With DFT (r2SCAN), we obtain for monoclinic Au₇Ni₂In₂ in #12 an average nearest-neighbor distance at the 11-coordinate Ni site of 2.917 Å.